First-principles data

We ran PET-OMat-S (machine-learned potential) on tetragonal intermetallic Ir2Pd (space group I4/mmm, tetragonal) (-1.6% equibiaxial strain in (001)) (remark: without LO-TO splitting) and found that its top zone-centre optical mode is 193 cm^-1. When Cd2SSe (space group P-4m2) (-1.5% biaxial strain in the (001) plane) is calculated with Stillinger-Weber (force field) (remark: without LO-TO splitting), the top zone-centre optical mode is 370 cm^-1.